crystal & symmetry & system & method & remark & result & observed \\
\hline
(10-10) GaLiO6Pb2 surface & P-31m & 4.7 Å thick film & DFT-PBEsol & - & IP 5.9 eV & - \\
rutile O2Ti & - & Se_Ti center, 1 out of 8 & r2SCAN+rVV10 & - & theoretical largest spacing between adjacent energy levels near the Fermi level 2.042 eV; theoretical E_gap (HOMO-LUMO) 2.042 eV & undoped O2Ti (rutile, P42/mnm): band gap = 3.0 eV (direct) \\
C2Hf4N3Ti & Immm & - & r2SCAN+SOC & - & density of electronic states g(E) within roughly 0.4 eV on either side of the Fermi level 0.308 states/eV per atom & - \\
C6CoCs2LiN6 & Fm-3m & neutral C_i center, supercell of 32 atoms & DFT (LDA) & - & net μ_spin per cell 2 μB; largest local spin magnetic moment μ_spin 1.585 μB & - \\
(001) Cu6GeZn5 surface & P2/m & 12.7 Å thick film & hybrid DFT (HSE06) & - & density of electronic states g(E) within roughly 0.2 eV on either side of the Fermi level 0.223 states/eV per atom & - \\
Hf2NiPtSi2 & R3m & Au_Pt center, 1 out of 4 & DFT-PBEsol & - & ΔE_sub 2.0 eV & - \\
Cd2HgO3 & R-3m & (10-10) surface, 5.9 Å film & DFT-PBEsol & - & electron affinity (EA) 5.0 eV & - \\
HfRh2Ga & P4/mmm & - & DFT-PBEsol & - & density of electronic states g(E) within roughly 0.4 eV on either side of the Fermi level 0.478 states/eV per atom & - \\
Al3Cu2Sc & P6/mmm & neutral Sc_Cu center, supercell of 36 atoms & DFT-PBEsol & - & density of electronic states g(E) within roughly 0.4 eV on either side of the Fermi level 0.412 states/eV per atom & - \\
BiOS2Sb & Cmc21 & - & hybrid DFT (HSE06) & - & median optical transition energy 4.549 eV & - \\
Ga2Ti5Zn & I4/mmm & - & MACE-MPA-0 (machine-learned potential) & - & ΔEf -0.3 eV/atom & - \\
(11-20) Be6NiZn surface & R-3m & 7.3 Å thick film & DFT (r2SCAN) & - & vacuum work function 5.0 eV & - \\
(10-10) Co5Fe6Ni surface & P-3m1 & 10.3 Å thick film & DFT (LDA) & - & density of electronic states g(E) within roughly 0.2 eV on either side of the Fermi level 0.941 states/eV per atom; spin polarization near EF -64.65 %; largest local spin magnetic moment μ_spin 2.966 μB & - \\
TiNiAl5 & R3m & - & r2SCAN+SOC & - & density of electronic states g(E) within roughly 0.4 eV on either side of the Fermi level 0.492 states/eV per atom & - \\
(11-20) FeNiPdPt surface & R3m & 4.0 Å thick film & hybrid DFT (HSE06) & - & magnetic moment per atom 1.3 μ_B/atom & - \\
Ga2In2PSb3 & Amm2 & - & B3PW91 & doubtful & theoretical largest spacing between adjacent energy levels near the Fermi level 0.218 eV; theoretical E_gap (HOMO-LUMO) 0.218 eV & - \\
bcc Fe & Im-3m & Pd substituting for Fe, 1 in 32 & DFT (LDA) & - & density of electronic states g(E) within roughly 0.4 eV on either side of the Fermi level 1.078 states/eV per atom; spin polarization near EF 19.08 %; net μ_spin per cell 70.6 μB; largest local spin magnetic moment μ_spin 2.332 μB & - \\
(010) double perovskite CoMnO6Y2 surface & - & 5.6 Å thick film & DFT (r2SCAN) & - & electron affinity (EA) 4.7 eV & - \\
MoN4Nb2Zr & P3m1 & neutral V_Zr center, 32-atom supercell, elemental reference states & DFT-PBEsol & - & formation energy 1.3 eV & - \\
CaTi2O4-type Al2MgO4 & - & Sb_Mg center, 1 out of 10 & evGW0@r2SCAN & doubtful & theoretical largest spacing between adjacent energy levels near the Fermi level 3.038 eV & - \\
(11-20) Au2CoCuSn4 surface & P3m1 & 10.3 Å thick film & DFT (r2SCAN) & - & surface energy 0.9 J/m^2 & - \\
F6GaNi & R-3 & Cd_Ga center, 1 out of 4 & DFT-PBEsol & - & density of electronic states g(E) within roughly 0.4 eV on either side of the Fermi level 0.261 states/eV per atom; spin polarization near EF 59.88 %; net μ_spin per cell 3 μB; largest local spin magnetic moment μ_spin 0.761 μB & - \\
Co8V & I4/mmm & - & DFT-PBEsol & doubtful & V/N 10 A^3/atom & - \\
Mg3Si2 & P4/mbm & Al substituting for Si, 1 in 16 & hybrid DFT (HSE06) & - & ΔE_sub 0.3 eV & - \\
(0001) Ba3Pt3Sr surface & R-3 & 12.0 Å thick film & DFT (r2SCAN) & - & mean nearest-neighbour (NN) spacing 3.066 Å; slab thickness d between the centres of the outermost atoms 9.785 Å; shortest nearest-neighbor distance 3.059 Å & - \\
CdZn3S4 & R3m & - & PET-OMAD-S+D3(BJ) (machine-learned potential) & - & V/N 20 A^3/atom & - \\
BaO2 & Pnma & - & DD-RSH-CAM & - & median optical transition energy 13.16 eV & - \\
(101) Cl2Cs2F4Se surface & I4/m & 5.8 Å thick film & hybrid DFT (HSE06) & - & theoretical direct gap Eg,dir 4.117 eV & - \\
(110) RuV5W4 surface & P4/mmm & 8.6 Å thick film & DFT (r2SCAN) & - & mean nearest-neighbour (NN) spacing 2.565 Å; slab thickness d between the centres of the outermost atoms 6.444 Å; shortest nearest-neighbor distance 2.442 Å & - \\
AlGaMgSe3Te & P1 & neutral Ga_Al center, 35-atom supercell, elemental reference states & DFT-PBEsol & - & formation energy 0.5 eV & - \\
Co2Ni2Pt & I4/mmm & - & EAM (force field) & - & V/N 12 A^3/atom & - \\
LaOPTi & P4/nmm & Zr_La center, 1 out of 8 & PET-OMat-S (machine-learned potential) & - & ΔE_sub 1.1 eV & - \\